| crystal | space group | theory | remark | formation enthalpy [eV atom⁻¹] |
|---|---|---|---|---|
| GePd5SiY2 | P4mm | PBEsol | - | -0.93 |
| BMoNi | P4/nbm | HSE06 | doubtful: it includes the strain energy of another functional's geometry | -0.16 |